formula	space group	system	method	remark	result
Au3Cr5	#123	-	PBEsol+SOC	doubtful: the run may have ended in a false, metastable or unconverged electronic or spin state	electronic DOS in a window of about ±0.2 eV centered on the Fermi energy 1.090 states/eV per atom; max. atomic spin moment ms 3.160 Bohr magnetons
Mn4Ta2GeSi	#123	same cell size and shape as V2Mn4GeSi	hybrid DFT (HSE06)	-	electronic DOS in a window of about ±0.2 eV centered on the Fermi energy 0.553 states/eV per atom; G_VRH 150.6 GPa; Hill-averaged Young's modulus 401.4 GPa; elastic modulus C11 640.4 GPa; elastic modulus C12 285.8 GPa; elastic modulus C13 264.6 GPa
CoFeVTi	#216	(001)-plane biaxial strain: +1.6%, cell clamped out of plane	DFT (PBEsol)	-	electronic DOS in a window of about ±0.2 eV centered on the Fermi energy 0.971 states/eV per atom; Fermi-surface average of vF 2.277 10⁵ m/s; spin polarisation of the electronic states near the Fermi level 60.48 %; max. atomic spin moment ms 1.066 Bohr magnetons; E(ε) − E(0) 7.631 meV atom⁻¹; average in-plane stress (σxx + σyy)/2 (tensile > 0) 7.064 GPa
beta-molybdenum digermanide	#139	-	WC	-	electronic DOS in a window of about ±0.2 eV centered on the Fermi energy 0.243 states/eV per atom; Fermi-surface average of vF 3.947 10⁵ m/s